Calculated properties

Calculations on the Zr₄GeC₂ (131) surface (space group No. 63) with r²SCAN+rVV10 yield a γ_surf of 2.19 J/m^2.
Calculations on Y₈P₃S₄ (space group No. 12) with r2SCAN meta-GGA yield a formation energy of -2.00 eV per atom.